With BLYP, we obtain for MgZnGa3AlO8 [R3m] a hole effective mass m_h* harmonically averaged over directions of 2.563 m_0. With DFT-PBE, we obtain for a two-dimensional structure of CdGeBrCl5 (remark: doubtful) a hole effective mass m_h* harmonically averaged over directions of 3.022 m_0. Calculations on B3P2N [Cmc21] with DFT-PBE yield a hole effective mass m_h* harmonically averaged over directions of 0.573 m_0 and a ΔE_mix vs. P63mc BN and P63mc BP of 267.5 meV/atom. With DFT (LDA), we obtain for a sheet of B2O3 [R-3c] (3 layers) a hole effective mass m_h* harmonically averaged over directions of 1.267 m_0. With DFT-PBE, we obtain for tetragonal STO (remark: doubtful) a hole effective mass m_h* harmonically averaged over directions of 1.233 m_0. Calculations on Ba2ZrPbO6 [P4/mmm] with mBJ (remark: doubtful) yield a hole effective mass m_h* harmonically averaged over directions of 0.686 m_0. With DFT-r2SCAN, we obtain for Ga3Al3As4P2 [P1] a hole effective mass m_h* harmonically averaged over directions of 0.235 m_0 and a ΔE_mix vs. Cm GaAlAs2 and Cm GaAlP2 of 1.122 meV/atom. Calculations on InGaBAl3N6 [Cm] with DFT-PBE (remark: doubtful: the cells may differ in a second way, such as a distortion that only some of them made, so their differences needn't come from the stated change) yield a hole effective mass m_h* harmonically averaged over directions of 0.713 m_0. Calculations on the cerium zirconium oxide CeZr3O8 [Pm-3m] with DFT-PBEsol yield a hole effective mass m_h* harmonically averaged over directions of 1.521 m_0, a Hill shear modulus of 100.1 GPa, a Young's modulus (Voigt–Reuss–Hill average) of 263.2 GPa, a maximum phonon frequency at Γ (simulation cell) of 660.2 1/cm, a VRH Poisson's ratio of 0.315 and a longitudinal sound speed in the polycrystalline material of 7.500 km/s. Calculations on PbSnSTe [R3m] with DFT-PBE (remark: doubtful: the gap is so narrow that the bands may be inverted) yield a hole effective mass m_h* harmonically averaged over directions of 0.174 m_0. With DFT-r2SCAN, we obtain for Al2GaTe2S2 [Pm] (remark: doubtful) a hole effective mass m_h* harmonically averaged over directions of 1.048 m_0. With r2SCAN+D3(BJ), we obtain for the gallium aluminum arsenide Ga3AlAs4 [Pm] a hole effective mass m_h* harmonically averaged over directions of 0.188 m_0. With RPBE, we obtain for Al2PAs [R3m] a hole effective mass m_h* harmonically averaged over directions of 0.294 m_0. Calculations on SnGe4STe4 [R3m] with DFT-PBE yield a hole effective mass m_h* harmonically averaged over directions of 0.234 m_0. Calculations on Sn2GeN4 [P21/m] with DFT-PBEsol (remark: doubtful) yield a hole effective mass m_h* harmonically averaged over directions of 4.358 m_0. With DFT-PBEsol, we obtain for Pb5SSe2Te2 [R3m] (remark: doubtful) a hole effective mass m_h* harmonically averaged over directions of 0.106 m_0. With PBE+D4, we obtain for anti-Ruddlesden-Popper Sr4Sb2O [I4/mmm] a hole effective mass m_h* harmonically averaged over directions of 0.249 m_0. With DFT-PBE, we obtain for SnSi3S8 [C2] (remark: doubtful) a hole effective mass m_h* harmonically averaged over directions of 1.925 m_0. With DFT (LDA), we obtain for W3MoS2O6 [Cm] a hole effective mass m_h* harmonically averaged over directions of 0.604 m_0. With DFT-PBEsol, we obtain for Al5In3P4As2Sb2 [Cm] a hole effective mass m_h* harmonically averaged over directions of 0.204 m_0 and a ΔE_mix vs. Pm In4P2AsSb and Pm Al4P2AsSb of 10.81 meV/atom. With DFT (LDA), we obtain for a two-dimensional structure of tin zinc oxide Sn5ZnO6 [Pm] (2 layers) a hole effective mass m_h* harmonically averaged over directions of 1.664 m_0. Calculations on PbZrSn2O8 [Cmm2] with DFT-PBE yield a hole effective mass m_h* harmonically averaged over directions of 1.705 m_0. Calculations on BaSrTiPbO6 [Cm] with DFT-PBEsol (remark: doubtful) yield a hole effective mass m_h* harmonically averaged over directions of 2.141 m_0. With DFT-PBE, we obtain for In2Al2SiO8 [C2/m] a hole effective mass m_h* harmonically averaged over directions of 2.926 m_0.